First-principles data

H_i near the a-HfO2/a-SiO2 interface, 0.4 Å deep in the amorphous SiO2 measured from interface #2, number of bonds: 1 to O for charge +1 e, 1 to Si for charge -1 e
functional: r²SCAN
remark: one site in one model; not converged with the cell's size; its depth differs with its charge; the same calculation in HSE06 missed its lab check
defect level (+1/-1) above E_V of a-HfO2: 2.81 eV